Calculated properties

We ran G0W0@ωB97X-D3(BJ)//ωB97X-D3(BJ) on gaseous CoCl2(AsH3) (name: (arsine)dichlorocobalt) (remark: not checked against measurements) and found that its binding energy of the occupied level numbered 7 from the HOMO, degenerate sets counted once is 11.4 eV, its binding energy of the occupied level numbered 8 from the HOMO, degenerate sets counted once is 11.5 eV, its binding energy of the occupied level numbered 9 from the HOMO, degenerate sets counted once is 11.6 eV, its binding energy of the occupied level numbered 10 from the HOMO, degenerate sets counted once is 11.7 eV, its binding energy of the occupied level numbered 11 from the HOMO, degenerate sets counted once is 11.9 eV and its binding energy of the occupied level numbered 12 from the HOMO, degenerate sets counted once is 12.1 eV.
We ran G0W0@ωB97X-D3(BJ)//ωB97X-D3(BJ) on gaseous HfCl3(OiPr) (name: trichloro(isopropoxo)hafnium) (remark: not checked against measurements) and found that its binding energy of the occupied level numbered 7 from the HOMO, degenerate sets counted once is 13.6 eV, its binding energy of the occupied level numbered 8 from the HOMO, degenerate sets counted once is 13.6 eV, its binding energy of the occupied level numbered 9 from the HOMO, degenerate sets counted once is 14.3 eV, its binding energy of the occupied level numbered 10 from the HOMO, degenerate sets counted once is 14.4 eV, its binding energy of the occupied level numbered 11 from the HOMO, degenerate sets counted once is 15.5 eV and its binding energy of the occupied level numbered 12 from the HOMO, degenerate sets counted once is 16.2 eV.
When gaseous ZrH2 (name: zirconium dihydride) is calculated with G0W0@ωB97X-D3(BJ)//ωB97X-D3(BJ) (remark: not checked against measurements), the binding energy of the occupied level numbered 7 from the HOMO, degenerate sets counted once is 37.3 eV.
When gaseous RuCpH(CO) (name: carbonyl(cyclopentadienyl)hydridoruthenium) is calculated with G0W0@ωB97X-D3(BJ)//ωB97X-D3(BJ) (remark: not checked against measurements), the binding energy of the occupied level numbered 7 from the HOMO, degenerate sets counted once is 13.6 eV, the binding energy of the occupied level numbered 8 from the HOMO, degenerate sets counted once is 14.4 eV, the binding energy of the occupied level numbered 9 from the HOMO, degenerate sets counted once is 15.0 eV, the binding energy of the occupied level numbered 10 from the HOMO, degenerate sets counted once is 15.1 eV, the binding energy of the occupied level numbered 11 from the HOMO, degenerate sets counted once is 18.0 eV and the binding energy of the occupied level numbered 12 from the HOMO, degenerate sets counted once is 18.2 eV.
When gaseous Zr(SiH3)(OMe)3 (name: trimethoxo(silyl)zirconium) is calculated with G0W0@ωB97X-D3(BJ)//ωB97X-D3(BJ) (remark: not checked against measurements), the binding energy of the occupied level numbered 7 from the HOMO, degenerate sets counted once is 15.5 eV, the binding energy of the occupied level numbered 8 from the HOMO, degenerate sets counted once is 15.7 eV, the binding energy of the occupied level numbered 9 from the HOMO, degenerate sets counted once is 15.7 eV, the binding energy of the occupied level numbered 10 from the HOMO, degenerate sets counted once is 16.6 eV, the binding energy of the occupied level numbered 11 from the HOMO, degenerate sets counted once is 22.0 eV and the binding energy of the occupied level numbered 12 from the HOMO, degenerate sets counted once is 30.1 eV.
When gaseous CH2FCl (name: chlorofluoromethane) is calculated with G0W0@ωB97X-D3(BJ)//ωB97X-D3(BJ), the binding energy of the occupied level numbered 7 from the HOMO, degenerate sets counted once is 18.4 eV.
We ran G0W0@ωB97X-D3(BJ)//ωB97X-D3(BJ) on gaseous Pt(MeCp)Me (name: methyl(methylcyclopentadienyl)platinum) (remark: not checked against measurements; a ground state's spin is unsure) and found that its binding energy of the occupied level numbered 7 from the HOMO, degenerate sets counted once is 11.3 eV, its binding energy of the occupied level numbered 8 from the HOMO, degenerate sets counted once is 12.8 eV, its binding energy of the occupied level numbered 9 from the HOMO, degenerate sets counted once is 13.2 eV, its binding energy of the occupied level numbered 10 from the HOMO, degenerate sets counted once is 13.2 eV, its binding energy of the occupied level numbered 11 from the HOMO, degenerate sets counted once is 13.6 eV and its binding energy of the occupied level numbered 12 from the HOMO, degenerate sets counted once is 14.6 eV.
We ran G0W0@ωB97X-D3(BJ)//ωB97X-D3(BJ) on gaseous MoCl5(SH) (name: pentachloro(sulfanyl)molybdenum) (remark: not checked against measurements) and found that its binding energy of the occupied level numbered 7 from the HOMO, degenerate sets counted once is 13.1 eV, its binding energy of the occupied level numbered 8 from the HOMO, degenerate sets counted once is 14.1 eV, its binding energy of the occupied level numbered 9 from the HOMO, degenerate sets counted once is 14.3 eV, its binding energy of the occupied level numbered 10 from the HOMO, degenerate sets counted once is 14.6 eV, its binding energy of the occupied level numbered 11 from the HOMO, degenerate sets counted once is 14.9 eV and its binding energy of the occupied level numbered 12 from the HOMO, degenerate sets counted once is 15.7 eV.